| compound | system | theory | remark | quadrupole coupling C_Q of ⁶⁷Zn [MHz] |
|---|---|---|---|---|
| underdense amorphous InGaZnO₄ of density 5.24 g/cm³ | Zn atom (bonded to 4 O at 1.92 to 2.04 Å), defect-free, quenched sample 6 | LAK on r2SCAN geometries | such values missed their lab check; a learned potential made the glass | -18.3 |